Calculated properties

formula; space group; theory; electrical resistivity due to phonon scattering at 300 K along the least resistive direction [micro-ohm cm]; ratio of the largest to the smallest principal resistivity; ρ_ph(77 K) from Ziman's resistivity formula [micro-ohm cm]; temperature coefficient of the phonon-limited resistivity at 300 K [% per K]; electron momentum relaxation time at 300 K (Drude model) [fs]; PBEsol plasma energy [eV]
molybdenum rhenium boride (MoRe2B); Cmcm, orthorhombic; PBEsol; 26.21; 1.55; 4.35; 0.380; 9.3; 4.04